Calculated properties

## C5FeO5 [C2/c, no. 15], at 3 gigapascals
r2SCAN+D3(BJ) results
volume change: -14.65 %

## PdS2Br6 [P-1, no. 2], at 8 gigapascals
r2SCAN+rVV10 results
volume change: -20.82 %

## MoZrCN [R3m, no. 160], at 3 gigapascals
r2SCAN results
volume change: -1.037 %

## Ni4YB [P6/mmm, no. 191], at 2.5 gigapascals
r2SCAN results
volume change: -1.402 %

## VAuS2 [R-3m, no. 166], at 20 gigapascals
r2SCAN results
volume change: -14.21 %

## Sn5SSe3Te [I4mm], at 0.5 GPa
r2SCAN results
volume change: -1.246 %

## CuMgSTe [P4/mmm, no. 123], at 4.5 gigapascals
r2SCAN results
volume change: -5.558 %

## Ti2Pb3O5F4 [I4/mmm, no. 139], at 8 gigapascals
r2SCAN results
volume change: -5.563 %

## RuCo2Ni2Si10 [R3m], at 12 GPa
r2SCAN results
volume change: -5.536 %

## Co2Ag3Al3 [P4/mmm], at 2.5 GPa
PBEsol results
volume change: -1.760 %

## ZnTe [P6_422, no. 181], at 4 gigapascals
HSE06 results
volume change: -6.354 %

## CdSnTeSe [P4/mmm, no. 123], at 1 gigapascals
r2SCAN results
volume change: -1.799 %

## TiMoCSi [R3m, no. 160], at 6 gigapascals
r2SCAN results
volume change: -3.033 %

## CrSCl [P3m1, no. 156], at 4 gigapascals
rev-vdW-DF2 results
volume change: -8.669 %

## FeCaSb2 [P4/nmm, no. 129], at 2 gigapascals
PBEsol results
volume change: -3.541 %

## Zr3InN2 [P63/mmc], at 4 GPa
r2SCAN results
volume change: -2.222 %

## Al3Ni2Co3Ti2 [P4mm, no. 99], at 2 gigapascals
PBEsol results
volume change: -0.993 %

## MgPbSSe [R3m, no. 160], at 2 gigapascals
r2SCAN results
volume change: -2.973 %

## Bi2ZrTi3P2 [P-6m2, no. 187], at 10 gigapascals
r2SCAN results
volume change: -7.374 %

## Sn4AgAu2 [R-3m, no. 166], at 4.5 gigapascals
r2SCAN results
volume change: -5.069 %

## 3R-NbS2, at 4 gigapascals
r2SCAN+D3(BJ) results
volume change: -6.805 %

## AlLuH6 [R-3m, no. 166], at 8 gigapascals
HSE06 results
volume change: -8.326 %

## SnGe11Si2 [R3m, no. 160], at 4 gigapascals
r2SCAN results
volume change: -4.870 %

## Ga7N2As3Sb2 [R3m, no. 160], at 0.5 gigapascals
r2SCAN results
volume change: -0.675 %

## Sn4AuCo2 [R-3m, no. 166], at 5 gigapascals
r2SCAN results
volume change: -3.945 %

## Ga2CoHf6 [P-62m, no. 189], at 4 gigapascals
r2SCAN results
volume change: -2.897 %

## Ti2AlAuO6 [P4/mmm, no. 123], at 9 gigapascals
r2SCAN results
volume change: -4.186 %

## Sn5MgO6 [P4mm, no. 99], at 1.5 gigapascals
rev-vdW-DF2 results
volume change: -5.509 %

## Cu6Ge [R-3m], at 6 GPa
r2SCAN results
volume change: -3.595 %

## Zr2WNbS8 [P3m1, no. 156], at 1.5 gigapascals
r2SCAN+D3(BJ) results
volume change: -3.341 %

## C26H28N4O2 [P21/c], at 1 GPa
rVV10 results
remark: doubtful
volume change: -6.233 %

## alpha-HgS, at 1.5 gigapascals
HSE06+D3 results
volume change: -7.911 %